DFT results

At the r2SCAN+rVV10 level, the reaction [C3H4F3S]* + MoO2Cl2 → Cl* + [C3H4F3S]MoO2Cl at a full inhibitor layer of CF3C2H4SH (bound by CF3C2H4SH + OH* → C3H4SF3* + H2O; 2.7 per nm²), less one molecule per cell, on amorphous Al2O3 with 7.2 OH per nm² (1.11 nm² cell) (remark: an unconfirmed saddle; one patch of a glass that a learned potential made; other bonds change too; the slab has a lower form) shows an atoms-in-molecules (AIM) charge of the reacting Al atom at the transition state of 2.58 e, an atoms-in-molecules (AIM) charge of the reacting S atom at the transition state of -0.35 e, an atoms-in-molecules (AIM) charge of the reacting Mo atom at the transition state of 2.39 e and an atoms-in-molecules (AIM) charge of the reacting Cl atom at the transition state of -0.70 e. At the r2SCAN+rVV10 level, the reaction N-AlMe(OiPr)* + H → N-Al(OiPr)* + CH4 (ligand's removal by a hydrogen atom; following N-H* + AlMe2(OiPr) → N-AlMe(OiPr)* + CH4; the grafted Al is bonded to one N and one NH2 of the surface) on AlN(10$\bar{1}$0) surface terminated by one NH$_{2}$ per top-layer Al and one H per top-layer N (surface cell area 0.93 nm²) shows a Bader partial charge of the reacting aluminum atom at the transition state of 2.46 e, a Bader partial charge of the reacting carbon atom at the transition state of -0.49 e and a Bader partial charge of the reacting hydrogen atom at the transition state of -0.22 e. According to r2SCAN+rVV10, the ligand transfer F* + CCl4 → Cl* + CFCl3, which hands Cl to a top Al atom (originally bonded to 6 F) on α-AlF$_{3}$(01$\bar{1}$2) at its sixfold-coordinated site (surface unit cell of 1.92 nm²) (remark: the saddle may be that of another motion) has an atomic charge of the reacting Al atom at the transition state from Bader analysis of 2.65 e, an atomic charge of the reacting F atom at the transition state from Bader analysis of -0.88 e, an atomic charge of the reacting C atom at the transition state from Bader analysis of 0.52 e and an atomic charge of the reacting Cl atom at the transition state from Bader analysis of -0.24 e. At the r2SCAN+rVV10 level, the reaction N-H* + AlMe2(OiPr) → N-AlMe(OiPr)* + CH4 (AlMe2(OiPr) = isopropoxodimethylaluminium) on amorphous Si3N4 with 4.3 NH2 and 4.3 NH per nm² (1.16 nm² cell) (remark: one patch of a glass that a learned potential made; the slab has a lower form) shows an atoms-in-molecules (AIM) charge of the reacting Al atom at the transition state of 2.48 e and an atoms-in-molecules (AIM) charge of the reacting C atom at the transition state of -0.61 e. According to r2SCAN+rVV10, the reaction O-AlCl2* + H2O + H2O → O-AlCl(OH)* + HCl + H2O (co-reactant's ligand exchange; following O-H* + AlCl3 → O-AlCl2* + HCl; the grafted Al is bonded to one O and one OH of the surface) on α-cristobalite SiO$_{2}$(101) with 4.9 Q3 silanols (single Si-OH) per nm² (surface cell area 1.63 nm²) (remark: the saddle covers only part of the step) has a Bader partial charge of the reacting aluminum atom at the transition state of 2.57 e and a Bader partial charge of the reacting chlorine atom at the transition state of -0.73 e. At the r2SCAN+rVV10 level, the reaction Cl* + AlMe2* → AlMe2Cl (ligand's removal by a reducing agent's fragment; following AlMe2Cl → AlMe2* + Cl*; the grafted Al is bonded to three Mo of the surface) on clean Mo(110) (surface cell area 1.12 nm²) shows a Bader partial charge of the reacting aluminum atom at the transition state of 1.98 e, a Bader partial charge of the reacting carbon atom at the transition state of -0.76 e and a Bader partial charge of the reacting chlorine atom at the transition state of -0.77 e.